First-principles data

We ran DFT-r2SCAN on LaI$_2$Br in Cmcm, #63 and found that its optical dielectric constant calculated with r2SCAN is 4.60.
We ran DFT-r2SCAN on Ag2ZrBr6 in P-31c and found that its optical dielectric constant calculated with r2SCAN is 4.88.
We ran DFT-r2SCAN on bismuth telluride bromide in P3m1, #156 and found that its optical dielectric constant calculated with r2SCAN is 9.18.
We ran DFT-r2SCAN on barium hydride iodide in P4/nmm, #129 and found that its optical dielectric constant calculated with r2SCAN is 4.23.
We ran DFT-r2SCAN on PbFCl-type zirconium oxysulfide and found that its optical dielectric constant calculated with r2SCAN is 9.22.
We ran DFT-r2SCAN on NaInSe$_2$ in I$\bar{4}$2d, #122 and found that its optical dielectric constant calculated with r2SCAN is 4.91.
We ran DFT-r2SCAN on PbHfO3 in Ima2 and found that its optical dielectric constant calculated with r2SCAN is 5.48.
We ran DFT-r2SCAN on Al$_2$WO$_6$ in P$\bar{3}$1m, #162 and found that its optical dielectric constant calculated with r2SCAN is 4.83.
We ran DFT-r2SCAN on α-LaS2 in P21/c and found that its optical dielectric constant calculated with r2SCAN is 7.60.
When cesium silver bismuth chloride in P$\bar{3}$m1, #164 is calculated with DFT-r2SCAN, the optical dielectric constant calculated with r2SCAN is 3.26.
We ran DFT-r2SCAN on defect chalcopyrite mercury gallium selenide in I$\bar{4}$, #82 and found that its optical dielectric constant calculated with r2SCAN is 7.61.
When ZnGa$_3$TiN$_5$ in C222$_1$, #20 is calculated with DFT-r2SCAN, the optical dielectric constant calculated with r2SCAN is 6.21.